- HfO2 (space group Pca21), F on O's site next to Ti on Hf's site, charge 0, spin 1/2, on the O site with 3 Hf at a mean 2.10 Å, about C1 symmetry, nucleus: F with 1 Ti at 2.15 Å and 2 Hf at 2.26 to 2.27 Å, part of the defect, 2.15 Å from the atom with the most spin: HSE06 (remark: the electron may be partly the host's own) net spin on the atom (in its Voronoi cell) 0.015 electrons, net p spin on the atom (in its PAW sphere) 0.001 electrons
- 4H-SiC (space group P63mc), Si on C's site next to Ti on Si's site, 4H polytype, charge +1, spin 1/2, on the quasi-cubic site of C and the quasi-cubic site of Si, about C3v symmetry, nucleus: Si with 3 Si at 2.19 to 2.20 Å and 1 Ti at 2.49 Å, part of the defect and with the most spin: DD-PBE0 on HSE06 geometries net spin on the atom (in its Voronoi cell) 0.343 electrons